First-principles data

Crystal	Space group	Case	Method	D(E) averaged from about 0.4 eV below to about 0.4 eV above EF [states/eV per atom]	Spin polarisation in the vicinity of the Fermi level [%]	Total magnetic moment per cell [μB]	Largest atomic spin magnetic moment [μB]
CuMnSnSe₄	Imma	neutral vacancy on the Mn sublattice, 28-atom supercell	LDA	0.492	8.60	9.232	3.574